First-principles data

- MnBi2CuO6 (C2/m): r²SCAN (remark: not the ground state) net magnetization 0.40 Bohr magnetons per atom
- SnZrS2Te2 (P3m1), uniaxial [11-20] strain of +1.5%: r²SCAN+D3(BJ) electronic DOS in a window of about ±0.2 eV centered on the Fermi energy 0.147 states/eV per atom, total energy per atom referenced to zero strain 1.320 meV/atom, uniaxial stress (+ tensile, − compressive) 1.067 GPa
- Ni2AuCd (P4/mmm), +0.5% uniaxial strain along [100]: BEEF-vdW (remark: without LO-TO splitting) top zone-centre optical mode 206 cm-1
- ordered Mg0.5Cd0.5S (R3m), uniaxial strain ∥ [0001]: +1%, transverse dimensions constant: GGA-PBEsol total energy per atom referenced to zero strain 0.537 meV/atom, uniaxial stress (+ tensile, − compressive) 0.928 GPa
- Cd2Ca3 (Immm): HISS theoretical band gap 0.00 eV
- HfMgK2Te4 (I-42m): PET-OMAD-S (machine-learned potential) lowest Γ-point phonon frequency excluding acoustic modes (imaginary reported as negative) 54.55 cm-1
- Ti2TaAl3 (Cmmm): HSE lowest Γ-point phonon frequency excluding acoustic modes (imaginary reported as negative) 190.9 cm-1
- GeClBr (Pnma), keeping the GeClI lattice: r²SCAN+rVV10 (remark: without LO-TO splitting) top zone-centre optical mode 312 cm-1
- Li2RbF3 (I4/mmm): DD-r²SCANH theoretical direct band gap 13.38 eV
- HfZnN2 (P3m1), uniaxial [0001] strain of +1.5%: rev-vdW-DF2 theoretical direct band gap 2.379 eV
- ordered Al0.25Ga0.75P (P3m1), +5.4% [0001]/[1-100] shear strain: GLLB-SC theoretical direct band gap 2.300 eV
- TiF2 (R3m): HSE06+D3 lattice parameter a 2.814 Å, unit cell dimension c 15.05 Å, theoretical density 4.144 g cm⁻³, mean nearest-neighbor separation 2.067 Å, average distance d_avg from Ti to the 6 nearest atoms 2.067 Å [experimental value: TiF2 (phase not stated): density 3.79 g/cm³ (powder, 298 K)]